[r2SCAN meta-GGA] monoclinic AlCdCuTe₃ (Cc): ΔHf = -0.5 eV/atom
[r2SCAN meta-GGA] tetragonal Ga₂ZnSc (P4/mmm): ΔHf = -0.5 eV/atom
[r²SCAN0] orthorhombic Hf₄MgCa₂₃O₃₂ (Cmmm): ΔHf = -3.3 eV/atom
[r²SCAN+rVV10] Nd2InTe (R-3m): ΔHf = -1.1 eV/atom
[r2SCAN meta-GGA] orthorhombic ZrIn₁₆Pb₇O₄₀ (Fmm2): ΔHf = -1.6 eV/atom
[HSE06 hybrid DFT] orthorhombic molybdenum(VI) oxide (Pbcn): ΔHf = -1.9 eV/atom; vs experiment: MoO3 (phase not stated): formation enthalpy -745.6 kJ/mol, or -1.9319 eV/atom (298 K, nonstoichiometric compound)
[r2SCAN meta-GGA] L12 NbCo3 (Pm-3m), no spin: ΔHf = 0.0 eV/atom; vs experiment: NbCo3 (phase not stated): formation enthalpy -14.1 kcal/mol (298 K)
[r²SCAN+rVV10] monoclinic SnS₃ (P2₁/m): ΔHf = -0.2 eV/atom